Computed values

crystal	space group	system	theory	result
Fe3CaO4	Pm-3m	moments aligned in the same direction	DFT (r2SCAN)	mean atomic volume 10.7 Å3/atom
Sc2Sr3O6	I4/mmm	-	DFT (PBEsol)	mean atomic volume 14.8 Å3/atom
silicon diselenide	P-3m1	-	rev-vdW-DF2	directionally averaged hole effective mass (harmonic mean) 0.360 m0
MoHfN2	P-6m2	-	DFT (PBEsol)	density of states N(E) averaged over approximately E_F ± 0.2 eV 0.373 states/eV per atom